DFT results

formula	case	method	remark	excess energy of N on an interstitial site over the most favorable N configuration there [eV]
N diffusion along the coincidence interface of Rh(111) with bcc Ta(110)	6:5 surface cells in registry, relative rotation 19.5°, tantalum strained by -0.4% and -2.4%	PBEsol	the same calculation in r2SCAN missed its lab check; an idealized interface; the defect probably lies lower away from the interface; a lower state lies just beyond the searched zone	0.00